Simulation summary

With rev-vdW-DF2, we obtain for the band of the bend of OH bonded to two Al (mixed with the rock of CH3 bonded to Si; the 3rd highest in wavenumber of 3 such; 2 modes per cell) at the reacting site after the step O-H* + SiMe3Cl → O-SiMe3* + HCl on hydroxylated α-Al2O3(0001) (15.3 bridging OH/nm²) (1.4 nm² cell) (remark: not checked against measurements; the product may have lower forms) an IR intensity per cell with the field normal to the surface of 8.9 km/mol.
Calculations on the band of the wag of NH2 bonded to Si (mixed with the motion of the slab's own bonds; one mode per cell) at the reacting site after the step NH3(g) → NH2* + H* (at two bonded surface atoms (bare Si and bare Si)) on otherwise hydrogen-covered silicon (110) face (1.3 nm² cell) with r2SCAN+rVV10 (remark: not checked against measurements; this method's intensities are noisy on Si and Ge, and weak ones by twofold or more; the product may have lower forms) yield an IR intensity per cell with the field normal to the surface of 67 km/mol.
Calculations on the band of the bend of OH bonded to Ge (3 modes per cell) at the reacting site before the step O-H* + MoO2Cl2 → O-MoO2Cl* + HCl on Ge(100)-(2×1), with one OH and one H on each dimer, and every OH on the same side of the row (1.3 nm² cell) with r2SCAN+rVV10 (remark: not checked against measurements; this method's intensities are noisy on Si and Ge, and weak ones by twofold or more) yield an IR intensity per cell with the field normal to the surface of 130 km/mol.
Calculations on the band of the bend of OH bonded to Si (mixed with the Si-O stretch of OH bonded to Si; motion of the slab's own bonds; the 3rd highest in wavenumber of 3 such; one mode per cell) at the reacting site after the step O-H* + SiH3(NiPr2) → O-SiH3* + HNiPr2 on amorphous SiO2 surface model (OH coverage = 4.1 nm⁻²) (1.5 nm² cell) with rev-vdW-DF2 (remark: not checked against measurements; one small patch, and a learned potential made the glass; the product may have lower forms; less sure, as it couples to atoms that were held) yield an IR intensity per cell with the field normal to the surface of 36 km/mol.
With DFT (PBEsol), we obtain for the band of the N-H stretch of NH bonded to Al and Mo (one mode per cell) at the reacting site after the step N-H* + MoO2Cl2 → N-MoO2Cl* + HCl on AlN(10-10) slab with a single H adsorbed on every top-layer N and a single NH2 on every top-layer Al (0.9 nm² cell) (remark: not checked against measurements; the product may have lower forms) an IR intensity per cell with the field normal to the surface of 0.0 km/mol.
Calculations on the band of the bend of NH bonded to two Si (mixed with the antisymmetric Si-N stretch of NH bonded to two Si; the higher in wavenumber of 2 such; 9 modes per cell) on β-Si3N4(0001) (NH2: 6.0 nm⁻², NH: 6.0 nm⁻²) (1.5 nm² cell) with DFT (PBEsol) (remark: not checked against measurements) yield an IR intensity per cell with the field normal to the surface of 96 km/mol.
Calculations on the band of the umbrella of SiH3 bonded to Si (one mode per cell) at the reacting site after the step SiH4(g) → SiH3* + H* (at the two atoms of one dimer (bare Si and bare Si)) on clean Si0.75Ge0.25(001)-2×1 (2.4 nm² cell) with DFT (PBEsol) (remark: not checked against measurements; the product may have lower forms) yield an IR intensity per cell with the field normal to the surface of 97 km/mol.
With r2SCAN+rVV10, we obtain for the band of the symmetric B-Cl stretch of Cl bonded to B and Ru (mixed with the motion of the slab's own bonds; skeletal bend at Ru bonded to B, Cl and 9 Ru; one mode per cell) at the reacting site after the step BCl3 → BCl2* + Cl* on pristine Ru(0001) (1.0 nm² cell) (remark: not checked against measurements; the product may have lower forms) an IR intensity per cell with the field normal to the surface of 2.6 km/mol.
Calculations on the band of the Hf-Cl stretch of Cl bonded to Hf (mixed with the skeletal bend at Hf bonded to three Cl and three O; skeletal bend at Hf bonded to Cl and six O; one mode per cell) at the reacting site after the step O-H* + HfCl4 → O-HfCl3* + HCl on hydroxylated monoclinic HfO2(-111), with 2.3 terminal OH and 2.3 bridging OH per nm² (1.3 nm² cell) with rev-vdW-DF2 (remark: not checked against measurements; the product may have lower forms; less sure, as it couples to atoms that were held) yield an IR intensity per cell with the field normal to the surface of 15 km/mol.
With r2SCAN+rVV10, we obtain for the band of the N-H stretch of NH bonded to three Ti (12 modes per cell) on TiN(111), with a full layer of NH in the places of the next N (0.9 nm² cell) (remark: not checked against measurements; an idealized termination) an IR intensity per cell with the field normal to the surface of 9.4 km/mol.